Relaxed structures from a DFT study of atomic H adsorbed on Al/Ni-terminated NiAl(110) precovered with 3.2 CH2CHCH2 per nm²

They can include metastable forms and reference structures, such as a clean host or a free molecule. Learned potentials proposed many of the starting structures, and made any amorphous part.

A slab (Al32C9H16Ni32), relaxed in rev-vdW-DF2 with the first 32 atoms held:
89
Lattice="9.9787 0 0 -3.3262 9.408 0 0 0 22.5" pbc="T T F"
Ni 0 0 6
Al 2.495 0 6
Ni 4.989 0 6
Al 7.484 0 6
Al -0.832 2.352 6
Ni 1.663 2.352 6
Al 4.158 2.352 6
Ni 6.652 2.352 6
Ni -1.663 4.704 6
Al 0.832 4.704 6
Ni 3.326 4.704 6
Al 5.821 4.704 6
Al -2.495 7.056 6
Ni 0 7.056 6
Al 2.495 7.056 6
Ni 4.989 7.056 6
Al 0.832 1.176 8.037
Ni 3.326 1.176 8.037
Al 5.821 1.176 8.037
Ni 8.316 1.176 8.037
Ni 0 3.528 8.037
Al 2.495 3.528 8.037
Ni 4.989 3.528 8.037
Al 7.484 3.528 8.037
Al -0.832 5.88 8.037
Ni 1.663 5.88 8.037
Al 4.158 5.88 8.037
Ni 6.653 5.88 8.037
Ni -1.663 8.232 8.037
Al 0.832 8.232 8.037
Ni 3.326 8.232 8.037
Al 5.821 8.232 8.037
Al 2.495 0.008 9.988
Al 4.152 2.348 10.016
Ni 6.644 2.299 10.041
Ni 0.011 7.092 10.02
Al 2.508 7.075 10.029
Al 4.164 9.396 9.968
Ni 6.64 9.405 9.979
Ni 5.007 0.007 10.133
Al -0.827 2.362 10.08
Ni 1.656 2.402 10.121
Al 0.814 4.68 10.098
Ni 3.324 4.707 10.1
Al 5.842 4.726 10.085
Ni 8.316 4.693 10.081
Ni 5.003 7.01 10.137
Al 7.491 7.028 10.056
Ni 3.294 1.142 11.877
Ni 8.24 1.08 11.94
Ni 4.976 3.482 11.89
Ni 1.672 5.967 11.893
Ni -1.594 8.282 11.911
Ni 3.376 8.312 11.912
Al 5.917 8.247 12.03
Al 0.811 1.125 12.052
Al 7.432 3.487 12.058
Al -0.778 5.906 12.053
Ni -0.106 3.476 12.209
Al 2.534 3.526 12.244
Al 4.101 5.891 12.248
Ni 6.742 5.912 12.197
Al 5.754 1.23 12.406
Al 0.839 8.231 12.39
H 4.435 9.209 12.92
C 0.747 2.985 14.23
C 5.874 6.447 14.226
C 2.105 3.519 14.278
C -0.421 3.763 14.262
C 7.056 5.689 14.261
C 4.528 5.889 14.284
H 0.632 1.904 14.393
H 5.974 7.532 14.378
H -2.003 6.206 14.544
C 5.555 1.127 14.608
H 8.631 3.268 14.562
H 2.151 4.556 14.639
H 6.976 4.659 14.616
H -0.325 4.799 14.598
H 4.508 4.847 14.631
C 0.862 8.42 14.652
C 2.062 9.139 14.748
H 4.7 1.771 14.835
H 2.82 2.874 14.806
H 3.799 6.507 14.824
H 2.984 8.544 14.773
H -0.083 8.937 14.84
H 6.523 1.536 14.916
H 0.881 7.363 14.933

A slab (Al32C9H16Ni32), relaxed in rev-vdW-DF2 with the first 32 atoms held:
89
Lattice="9.9787 0 0 -3.3262 9.408 0 0 0 22.5" pbc="T T F"
Ni 0 0 6
Al 2.495 0 6
Ni 4.989 0 6
Al 7.484 0 6
Al -0.832 2.352 6
Ni 1.663 2.352 6
Al 4.158 2.352 6
Ni 6.652 2.352 6
Ni -1.663 4.704 6
Al 0.832 4.704 6
Ni 3.326 4.704 6
Al 5.821 4.704 6
Al -2.495 7.056 6
Ni 0 7.056 6
Al 2.495 7.056 6
Ni 4.989 7.056 6
Al 0.832 1.176 8.037
Ni 3.326 1.176 8.037
Al 5.821 1.176 8.037
Ni 8.316 1.176 8.037
Ni 0 3.528 8.037
Al 2.495 3.528 8.037
Ni 4.989 3.528 8.037
Al 7.484 3.528 8.037
Al -0.832 5.88 8.037
Ni 1.663 5.88 8.037
Al 4.158 5.88 8.037
Ni 6.653 5.88 8.037
Ni -1.663 8.232 8.037
Al 0.832 8.232 8.037
Ni 3.326 8.232 8.037
Al 5.821 8.232 8.037
Al 2.482 0.023 9.983
Ni 4.967 0 10.013
Ni 1.649 2.37 10.012
Ni 3.349 4.694 10.03
Al 2.461 7.022 10.045
Al 7.499 0.024 10.092
Ni 6.643 2.338 10.054
Al 9.145 2.348 10.079
Al 4.17 2.355 10.06
Ni -1.636 4.711 10.067
Al 0.842 4.733 10.092
Al 5.827 4.702 10.096
Al 7.452 7.042 10.118
Ni -0.011 7.076 10.068
Ni 4.995 7.068 10.097
Ni 6.613 9.378 10.161
Ni 3.285 8.201 11.9
Ni 3.278 1.138 12.003
Al 0.785 1.262 12.033
Al 2.523 3.486 12.005
Al 7.527 3.486 11.99
Al 4.091 5.891 12.025
Ni -1.564 8.361 11.96
Al 5.771 1.151 12.086
Ni 0.056 3.605 12.125
Al -0.903 5.97 12.06
Al 0.875 8.256 12.087
Ni 8.256 1.215 12.225
Ni 4.954 3.516 12.158
Ni 6.637 5.71 12.267
Ni 1.63 5.904 12.278
Al 5.846 8.159 12.251
H 2.186 0.237 12.981
C 0.45 3.814 14.12
C 8.942 0.649 14.214
C 7.731 1.368 14.245
C 5.112 3.812 14.171
C 5.66 5.164 14.202
C 0.664 5.262 14.186
C 7.045 5.467 14.284
C 1.923 5.889 14.332
C 5.71 8.592 14.274
H -0.12 1.21 14.436
H -0.22 5.879 14.403
H 4.961 5.978 14.438
H 6.827 0.829 14.549
H 1.312 3.246 14.508
H 7.759 2.405 14.585
H 5.776 3.053 14.598
H -0.46 3.482 14.637
H 4.117 3.721 14.622
H 7.713 4.647 14.569
H 2.762 5.266 14.656
H 7.338 6.432 14.698
H 1.958 6.917 14.697
H 4.801 8.13 14.689
H 6.605 8.253 14.811

A slab (Al32C9H16Ni32), relaxed in rev-vdW-DF2 with the first 32 atoms held:
89
Lattice="9.9787 0 0 -3.3262 9.408 0 0 0 22.5" pbc="T T F"
Ni 0 0 6
Al 2.495 0 6
Ni 4.989 0 6
Al 7.484 0 6
Al -0.832 2.352 6
Ni 1.663 2.352 6
Al 4.158 2.352 6
Ni 6.652 2.352 6
Ni -1.663 4.704 6
Al 0.832 4.704 6
Ni 3.326 4.704 6
Al 5.821 4.704 6
Al -2.495 7.056 6
Ni 0 7.056 6
Al 2.495 7.056 6
Ni 4.989 7.056 6
Al 0.832 1.176 8.037
Ni 3.326 1.176 8.037
Al 5.821 1.176 8.037
Ni 8.316 1.176 8.037
Ni 0 3.528 8.037
Al 2.495 3.528 8.037
Ni 4.989 3.528 8.037
Al 7.484 3.528 8.037
Al -0.832 5.88 8.037
Ni 1.663 5.88 8.037
Al 4.158 5.88 8.037
Ni 6.653 5.88 8.037
Ni -1.663 8.232 8.037
Al 0.832 8.232 8.037
Ni 3.326 8.232 8.037
Al 5.821 8.232 8.037
Ni -1.658 4.725 10.026
Ni 0.026 7.047 10.027
Al -2.491 7.082 10.011
Ni 5.002 7.085 10.012
Al -0.85 9.393 9.974
Ni 0.006 0.032 10.086
Ni 5.001 0.029 10.097
Ni 1.605 2.306 10.145
Ni 6.604 2.319 10.11
Al -0.835 2.393 10.087
Al 4.153 2.382 10.112
Al 0.819 4.69 10.101
Ni 3.301 4.711 10.053
Al 5.806 4.684 10.058
Al 2.504 7.064 10.07
Al 4.127 9.371 10.06
Ni 3.216 1.074 11.902
Ni 8.261 1.152 11.873
Ni 6.678 5.951 11.914
Al 7.461 3.585 12.024
Al 4.211 5.904 11.975
Ni -1.644 8.246 11.987
Al 0.82 8.231 12.003
Al 2.477 3.537 12.054
Al -0.869 5.939 12.069
Ni 1.655 5.92 12.102
Al 5.828 8.229 12.116
Ni -0.073 3.623 12.233
Ni 4.92 3.641 12.232
Ni 3.322 8.171 12.219
Al 0.755 1.144 12.321
Al 5.8 1.173 12.254
H -0.608 9.224 12.937
C 1.713 6.337 14.106
C 2.313 7.677 14.139
C 5.492 3.122 14.221
C -0.823 3.709 14.21
C 4.205 3.706 14.207
C 3.703 7.941 14.247
C 0.581 1.602 14.338
C 5.711 1.666 14.276
C 0.429 3.062 14.277
H 1.633 8.505 14.385
H 3.369 3.057 14.491
H 8.284 3.095 14.463
H 6.316 3.784 14.502
H 0.709 6.322 14.55
H 4.361 7.111 14.528
H 1.287 3.682 14.55
H -0.904 4.744 14.557
H 4.117 4.732 14.572
H 2.34 5.573 14.581
H 4.867 1.141 14.75
H 4.018 8.9 14.659
H -0.297 1.089 14.758
H 1.5 1.266 14.838
H 6.652 1.398 14.777

A slab (Al32C9H16Ni32), relaxed in rev-vdW-DF2 with the first 32 atoms held:
89
Lattice="9.9787 0 0 -3.3262 9.408 0 0 0 22.5" pbc="T T F"
Ni 0 0 6
Al 2.495 0 6
Ni 4.989 0 6
Al 7.484 0 6
Al -0.832 2.352 6
Ni 1.663 2.352 6
Al 4.158 2.352 6
Ni 6.652 2.352 6
Ni -1.663 4.704 6
Al 0.832 4.704 6
Ni 3.326 4.704 6
Al 5.821 4.704 6
Al -2.495 7.056 6
Ni 0 7.056 6
Al 2.495 7.056 6
Ni 4.989 7.056 6
Al 0.832 1.176 8.037
Ni 3.326 1.176 8.037
Al 5.821 1.176 8.037
Ni 8.316 1.176 8.037
Ni 0 3.528 8.037
Al 2.495 3.528 8.037
Ni 4.989 3.528 8.037
Al 7.484 3.528 8.037
Al -0.832 5.88 8.037
Ni 1.663 5.88 8.037
Al 4.158 5.88 8.037
Ni 6.653 5.88 8.037
Ni -1.663 8.232 8.037
Al 0.832 8.232 8.037
Ni 3.326 8.232 8.037
Al 5.821 8.232 8.037
Al 7.477 0.009 10.01
Ni 9.97 0.006 10.013
Ni 1.665 2.335 10.045
Al -0.806 2.373 10.034
Ni 6.646 2.373 10.001
Ni -1.65 4.7 10.038
Al 7.457 7.029 10.039
Al 2.525 0.021 10.101
Al 4.174 2.32 10.09
Al 0.836 4.703 10.09
Ni 3.348 4.686 10.052
Al 5.83 4.721 10.079
Al 2.477 7.029 10.108
Ni 0.014 7.071 10.105
Ni 5.005 7.058 10.069
Ni 1.645 9.346 10.203
Ni 8.322 1.214 11.926
Ni -1.728 8.199 11.908
Al 2.54 3.481 11.986
Al 7.51 3.489 12.01
Al -0.895 5.894 12.022
Al 4.086 5.935 12.036
Ni 3.412 8.313 11.998
Al 0.798 1.157 12.087
Al 5.84 1.227 12.062
Ni 5.049 3.586 12.109
Al 5.824 8.291 12.101
Ni 3.278 1.218 12.231
Ni -0.031 3.525 12.151
Ni 1.645 5.715 12.246
Ni 6.616 5.919 12.223
Al 0.851 8.159 12.274
H 4.302 8.146 13.284
C 5.44 3.844 14.095
C 5.625 5.299 14.122
C 3.92 0.642 14.231
C 2.73 1.397 14.244
C 0.112 3.829 14.168
C 0.675 5.175 14.192
C 2.063 5.466 14.263
H 4.73 5.904 14.336
C 6.871 5.954 14.28
C 0.643 8.584 14.291
H -0.014 5.996 14.433
H 1.808 0.886 14.544
H 4.854 1.175 14.451
H 6.311 3.303 14.499
H 2.724 4.641 14.55
H 2.787 2.433 14.584
H 0.767 3.064 14.596
H 4.537 3.506 14.621
H -0.885 3.752 14.617
H 7.715 5.357 14.635
H 6.873 6.986 14.635
H 2.37 6.432 14.664
H -0.293 8.15 14.674
H 1.512 8.213 14.851

A slab (Al32C9H15Ni32), relaxed in rev-vdW-DF2 with the first 32 atoms held:
88
Lattice="9.9787 0 0 -3.3262 9.408 0 0 0 22.5" pbc="T T F"
Ni 0 0 6
Al 2.495 0 6
Ni 4.989 0 6
Al 7.484 0 6
Al -0.832 2.352 6
Ni 1.663 2.352 6
Al 4.158 2.352 6
Ni 6.652 2.352 6
Ni -1.663 4.704 6
Al 0.832 4.704 6
Ni 3.326 4.704 6
Al 5.821 4.704 6
Al -2.495 7.056 6
Ni 0 7.056 6
Al 2.495 7.056 6
Ni 4.989 7.056 6
Al 0.832 1.176 8.037
Ni 3.326 1.176 8.037
Al 5.821 1.176 8.037
Ni 8.316 1.176 8.037
Ni 0 3.528 8.037
Al 2.495 3.528 8.037
Ni 4.989 3.528 8.037
Al 7.484 3.528 8.037
Al -0.832 5.88 8.037
Ni 1.663 5.88 8.037
Al 4.158 5.88 8.037
Ni 6.653 5.88 8.037
Ni -1.663 8.232 8.037
Al 0.832 8.232 8.037
Ni 3.326 8.232 8.037
Al 5.821 8.232 8.037
Al 2.49 0.006 9.996
Al 4.149 2.344 10.016
Ni 6.641 2.321 10.017
Ni 0.007 7.09 10.018
Al 2.501 7.068 10.016
Al 4.158 9.4 9.996
Ni 6.65 9.407 9.965
Ni 4.988 0 10.111
Al -0.825 2.37 10.064
Ni 1.652 2.402 10.128
Ni -1.665 4.707 10.076
Al 0.813 4.682 10.093
Ni 3.325 4.706 10.102
Al 5.836 4.729 10.091
Ni 5 7.005 10.126
Al 7.475 7.041 10.066
Ni 3.3 1.144 11.883
Ni 8.252 1.132 11.907
Ni 4.975 3.46 11.892
Ni 1.666 5.965 11.89
Ni -1.617 8.283 11.917
Ni 3.336 8.273 11.892
Al 0.796 1.119 12.057
Al 7.429 3.501 12.05
Al -0.787 5.915 12.055
Al 5.84 8.297 12.06
Ni -0.098 3.493 12.191
Al 2.534 3.526 12.25
Ni 6.735 5.926 12.191
Al 4.101 5.892 12.253
Al 5.804 1.198 12.385
Al 0.819 8.232 12.397
C 0.744 2.966 14.222
C 5.871 6.424 14.235
C 2.104 3.487 14.285
C -0.422 3.748 14.25
C 7.064 5.686 14.254
C 4.533 5.849 14.29
H 0.618 1.884 14.371
H 5.952 7.511 14.386
H 8.628 3.25 14.538
H -2.001 6.217 14.537
C 5.618 1.112 14.612
H 7.004 4.652 14.599
H -0.327 4.78 14.599
H 4.525 4.8 14.616
C 0.95 8.391 14.631
H 2.159 4.518 14.66
H 3.082 8.544 14.676
C 2.149 9.124 14.706
H 2.812 2.826 14.8
H 3.799 6.45 14.841
H 6.592 1.532 14.882
H 4.759 1.744 14.855
H 0.995 7.332 14.9
H 0.013 8.895 14.887
